(112) CuLaAs2 surface (P4/nmm, tetragonal) | r2SCAN+rVV10 | electron work function: 3.92 eV
Tl2SrTe2 (P-3m1) | HSE | calculated VBM–CBM gap: 1.31 eV
NiMg7O8 (P4/mmm, tetragonal) | r2SCAN+U | bulk modulus B: 171 GPa
Mg6Pt5Zn (P2/m) | r²SCAN | E_form: -0.80 eV per atom
Ir2Sc3Ca4O4 (I4/mmm, tetragonal) | r²SCAN | bulk modulus B: 124 GPa
TiNi2O4 (Fd-3m, cubic) | r2SCAN+U+rVV10 | magnetic moment: 0.57 μB/atom
(130) HfCa2O4 surface (Pbam, orthorhombic) | r²SCAN | surface energy: 1.31 J m⁻²
GaReSi (Fdd2, orthorhombic) | r2SCAN+rVV10 | E_form: -0.21 eV per atom